First-principles data

[r2SCAN+D3(BJ)] Ca3CuN2O (P4/mmm): E_f = -1.5 eV per atom